Simulation summary

compound  symmetry  theory  remark  result
Zn3N2O8  P21/c  PBEsol  without LO-TO splitting  highest phonon wavenumber at q = 0 (without LO–TO splitting) 996 1/cm
orthorhombic O8 Ti1 Zr3  Pmm2  PBE  -  enthalpy of formation -3.3 eV/atom